Compound  Space group  Theory  Result
K2Ni2TeO6  C2/m, No. 12  r2SCAN+U  conduction-band density-of-states effective mass 0.51 mₑ; 300 K effective density of conduction-band states N_C 9.1e+18 cm^-3; energy offset of the next same-spin conduction band 0.98 eV; hole effective mass m_p* 13 mₑ; m_h* (DOS) 14 mₑ; VB effective density of states at room temperature 1.3e+21 cm^-3
LaNiSnSi  Cmcm  r²SCAN  formation energy -0.77 eV/atom